Simulation summary

When an added N atom (bonded to 3 Ti at 2.08 to 2.27 Å and 2 Hf at 2.14 to 2.30 Å; 1.4 Å outside the electrode's outer plane that the polarization points away from) at N on O's site (1.4 Å outside the electrode's outer plane that the polarization points away from) in a stack of orthorhombic Hf0.5Zr0.5O2 between TiN(111) electrodes is calculated with PBEsol ΔSCF on r2SCAN geometries (remark: atoms' shifts narrowly missed their lab check; one small model of the interface; the stack's own moments are left out), the N 1s CEBE (zero at EF, scale calibrated to one measured line) is 397.12 eV, the ΔBE of N 1s (reference: mean line inside the electrode, defect absent) is -0.20 eV, the initial-state component of the N 1s binding-energy shift, referenced to the average peak position inside the electrode in the defect-free structure is -0.27 eV and the core-hole relaxation part of the N 1s chemical shift with respect to the average line inside the electrode in the pristine structure is 0.07 eV.

We ran r2SCAN meta-GGA on the point defect Sr(Ga) in rhombohedral indium gallium zinc oxide (R3m, rhombohedral) and found that its minimum Sr–O interatomic distance in charge state 0 is 2.23 angstrom, its Sr dopant offset from the lattice site at q = 0 is 0.03 angstrom, its minimum Sr–O interatomic distance in charge state -1 is 2.25 angstrom and its Sr dopant offset from the lattice site at q = -1 is 0.08 angstrom.

We ran LAK + Boltzmann transport with a constant relaxation time on platinum cobaltate delafossite (r2SCAN structure) (remark: the same calculation in r2SCAN missed its lab check on Hall coefficients for a constant mean free path; the mean Hall coefficient's sign depends on the scattering that is assumed; may not be converged; so anisotropic that a polycrystal's value can lie far from the mean; numerically unsure, as it hardly conducts in one direction) and found that its low-field Hall coefficient R0 for H ∥ a at T = 295 K is -2.70 ×10⁻¹⁰ m³/C, its ordinary weak-field Hall coefficient at 295 K with the field along the c axis (negative for electron-like carriers) is -3.25 ×10⁻¹⁰ m³/C and its directional mean of the ordinary Hall coefficient for ωcτ ≪ 1 at 295 K (RH < 0 for electrons) is -2.88 ×10⁻¹⁰ m³/C.

We ran transition-state theory on rev-vdW-DF2//r2SCAN+rVV10 (no better than guessing on published processes) on the initial uptake of HfCl4 after the inhibitor 3-hexyne (100 Pa; a layer with a one-molecule gap in each cell wherever it stays) on adsorbate-free W(110) against non-crystalline Si3N4 with 4.3 NH2 and 4.3 NH per square nanometre (precursor at 10 Pa) (remark: this method missed its lab check on sticking probabilities; first steps on ideal surfaces, not a film's selectivity; one patch of a glass that a learned potential made; the slab has a lower form; this approach missed its lab check on selectivity; uptake on Si3N4 may be too high; uptake on W(110) is rough) and found that its log10 of the ratio of the uptake rate on W(110) to that on Si3N4 at 150 °C is -2.4 and its log10 of the ratio of the uptake rate on W(110) to that on Si3N4 at 250 °C is -2.9.

When the point defect Ba(Al) in wurtzite aluminum nitride (P63mc, hexagonal) (with the pure elements as reservoirs) is calculated with r2SCAN with HSE06 band edges (remark: not converged with the cell's size; not checked against measurements), the formation energy for EF in the middle of the band gap is 6.62 eV and the stable charge state q at midgap EF is -1 e.

When niobium interstitial in amorphous WN (relaxed from the largest voids, mean over sites) is calculated with RPBE on r2SCAN geometries (remark: not checked against measurements; a learned potential made the glass), the solution energy relative to bulk Nb is -0.67 eV.

When the polar o-phase of ZrO2 (Pca2_1) with Ge substituting 6.25% of the cations and 1.56% of the O sites left vacant without charge compensation (stress-free, one quasi-random Zr30Ge2O63 cell, uniform polarization reversal through the tetragonal structure) is calculated with HSE06 on r2SCAN+rVV10 geometries (remark: not checked against measurements), the ΔEsw (switching barrier) is 21.9 meV per formula unit.

We ran RPBE on interstitial H at the coincidence interface of C54 TiSi2(001) with bcc Ta(110) (one solute atom per 1.18 nm², matched at 6:15 surface cells, rotated by 10.7°, Ta strained by 1.6% and 0.2%, with a the shortest axis and c the longest) (remark: the same calculation in r2SCAN missed its lab check; an idealized interface, with no sites tried inside the Ta; the conductor would break within itself first) and found that its Rice-Wang change in cleavage work per impurity atom (negative when embrittling), impurity left on the Ta side of the cleaved interface is -0.65 eV.

When a vacuum-separated Hf0.5Zr0.5O2 (100) slab containing 6 cation layers and constructed from the monoclinic structure (space group P21/c) (Hf and Zr in alternate planes, with 2 H2O taken up on each face per 27 Å² cell) is calculated with r2SCAN+rVV10 (remark: not checked against measurements), the CN_eff (cation layer 1 from the surface, two-face average) is 6.6, the CN_eff (cation layer 2 from the surface, two-face average) is 6.7 and the CN_eff (cation layer 3 from the surface, two-face average) is 6.8.

We ran ωB97M-V//ωB97X-D3(BJ) on vapor-phase InH2(PH3) splitting into neutral InH2 and PH3 fragments (remark: not checked against measurements) and found that its BDE(0 K) is 0.29 eV.

When Ag diffusion along the Σ9 (221)[1-10] symmetric tilt grain boundary in fcc Au is calculated with r2SCAN meta-GGA (remark: this method missed its lab check; may depend on the cell's width), the migration activation energy Em of interstitial(cy) Ag parallel to [1-10] is 0.45 eV.

We ran RPBE on rescaled r2SCAN geometries on a free-standing 1.51 nm diameter [2-1-10] nanowire of Ru (P63/mmc) (36 atoms per repeat) (remark: functionals differ widely on its moments; its moments gain little, and may vanish with more k-points) and found that its density of states at the Fermi level is 1.33 states/(eV atom).

We ran r2SCAN+rVV10 on a C atom (bonded to 3 H and C; one of 2 alike) of gaseous diethoxy(methyl)silane (SiHMe(OEt)2) (isolated molecule) and found that its carbon–hydrogen bond length is 1.09 angstrom and its C-C bond distance is 1.51 angstrom.

We ran transition-state theory on r2SCAN+rVV10 on (2,4-dimethylpentadienyl)(ethylcyclopentadienyl)ruthenium adsorbed on a full inhibitor layer of acetylacetone (enol) (bound by Hacac + NH2* → C5H7O2* + NH3; 3.4 per nm²), less one molecule per cell, on amorphous Si3N4 with 4.3 NH2 and 4.3 NH per nm² (1.16 nm² cell, gas at 10 Pa) (remark: not checked against measurements; crowded by its periodic images; one patch of a glass that a learned potential made; the slab has a lower form; with estimated vibrations) and found that its base-10 logarithm of the equilibrium fractional coverage of the intact adsorbate at 250 °C, without reactions is -7.0.

We ran ωB97M-V//r2SCAN+rVV10 on the reaction O-H* + Zr(NEtMe)4 → O-Zr(NEtMe)3* + HNEtMe (first ligand exchange) on hydroxylated monoclinic ZrO2(001) with 7.5 bridging OH/nm² (1.07 nm² cell) (remark: not checked against measurements) and found that its reactant adsorption energy (negative if bound) is -2.56 eV, its energy of the separated products relative to the separated reactants is -1.69 eV, its reaction energy at the most stable site found, from separated reactants to separated products is -3.06 eV, its reaction energy from separated reactants to adsorbed products, before desorption is -2.79 eV and its energy of desorption of the gaseous product is 1.10 eV.

We ran rev-vdW-DF2 on the surface reaction MoO2Cl2_ads → MoOCl2_ads + O_ads on Mo(110) with 5.3 × 10¹⁴ cm⁻² of preadsorbed H (1.12 nm² cell) (remark: this method missed its lab check on clean surfaces' barriers; it may split as it lands) and found that its reaction barrier measured from the adsorbed reactant is 0.29 eV.

We ran DFT (PBEsol) on the step along [1-10] on the (110) surface of Ta (Im-3m) (unreconstructed, one layer high, from the vicinal (5 5 -2) surface with terraces 8.2 Å wide) and found that its reduction in step energy per period due to relaxation is 433 meV, its number of missing neighbors within 3.41 Å per step period, in excess of those of the terraces is 4, its period along the step edge is 4.64 angstrom and its ledge height is 2.32 angstrom.

We ran harmonic transition-state theory on rev-vdW-DF2 on Pt(PF3)3* decomposition to Pt(PF3)2* + PF3* on an Si-terminated PtSi(011) slab with axes labelled so that b < a < c (remark: this method missed its lab check on barriers) and found that its base-10 logarithm of the forward reaction rate constant in s⁻¹ at 200 °C is 9.7, its base-10 logarithm of the forward reaction rate constant in s⁻¹ at 300 °C is 10.4, its base-10 logarithm of the forward reaction rate constant in s⁻¹ at 400 °C is 10.8 and its log10 of the reverse rate constant in s⁻¹ at 300 °C, per site at unit coverages is 7.6.

We ran RPBE//r2SCAN+rVV10 on the reaction Y* + 3 HCl(g) + pyridine(g) → Y vacancy holding 3 H + YCl3(py)(g) (py = pyridine) at a top Y atom (originally bonded to 5 O) on clean (111) surface of bixbyite Y2O3 (1.94 nm² cell) (remark: not checked against measurements) and found that its overall reaction energy per removed atom is -1.95 eV.

We ran transition-state theory on rev-vdW-DF2//r2SCAN+rVV10 on the ligand transfer F* + BCl3 → Cl* + BFCl2, which hands Cl to a top Si atom (originally bonded to 3 O and 1 F) on α-cristobalite SiO2(101) with 4.9 × 10¹⁴ F atoms per cm² (1.63 nm² cell) (remark: r2SCAN+rVV10 missed its lab check on barriers) and found that its log10 of the pseudo-first-order rate constant in s⁻¹ per free site, from the gas at 1 Torr and 150 °C is -13.1, its log10 of the pseudo-first-order rate constant in s⁻¹ per free site, from the gas at 1 Torr and 250 °C is -10.4, its log10 of the pseudo-first-order rate constant in s⁻¹ per free site, from the gas at 1 Torr and 350 °C is -8.5, its log10 of the kinetic constant in s⁻¹ for the adsorbed molecule passing over the barrier at 150 °C is -5.0, its log10 of the kinetic constant in s⁻¹ for the adsorbed molecule passing over the barrier at 250 °C is -1.9 and its log10 of the kinetic constant in s⁻¹ for the adsorbed molecule passing over the barrier at 350 °C is 0.2.

We ran HSE06 hybrid DFT on nitrogen vacancy near the Si3N4/Si(001) interface (0.3 Å into the amorphous Si3N4 from interface 1, total charge +1, reaction: among the atoms of the N vacancy + H2, a step that breaks H-H and forms Si-H, Si-N and Si-H) (remark: one path at one site in one model; a more direct path may be much lower; not checked against measurements) and found that its forward barrier height is 0.07 eV and its activation energy for the reverse reaction, Ea,r is 2.32 eV.

We ran RPBE//r2SCAN+rVV10 on the reaction Ga(OCH3)2* + F* → Ga vacancy + GaF(OCH3)2(g) at a top Ga atom (originally bonded to 5 F) on GaF3(01-12) at its fivefold site (2.01 nm² cell) (remark: not checked against measurements; a state may be metastable) and found that its energy cost of releasing the etch product from the surface into the gas phase is 2.05 eV.

We ran scalar-relativistic PBE0 on an isolated neutral Mn–Pd atom pair (lowest electronic state found, relative to the separate atoms) (remark: not checked against measurements) and found that its E_int at R = 0.25 Å is 11647.2 eV, its E_int at R = 0.3 Å is 7486.0 eV, its E_int at R = 0.35 Å is 5027.0 eV, its E_int at R = 0.4 Å is 3499.9 eV, its E_int at R = 0.45 Å is 2506.3 eV and its E_int at R = 0.5 Å is 1845.0 eV.

We ran scalar-relativistic r2SCAN on a neutral F atom interacting with a second neutral F atom in vacuum (lowest electronic state found, spin-unrestricted) and found that its Nα − Nβ at R = 0.07 Å is 0.00, its Nα − Nβ at R = 0.1 Å is 0.00, its Nα − Nβ at R = 0.125 Å is 0.00, its Nα − Nβ at R = 0.15 Å is 0.00, its Nα − Nβ at R = 0.2 Å is 2 and its Nα − Nβ at R = 0.25 Å is 2.